Calculated properties

Li2Mg4GaAg [P4/mmm, no. 123] | PBE+D3(BJ) (remark: doubtful: it includes the strain energy of another functional's geometry) | formation energy referenced to the Fm-3m phases of LiMg2Ag and LiMg2Ga -20.33 meV atom⁻¹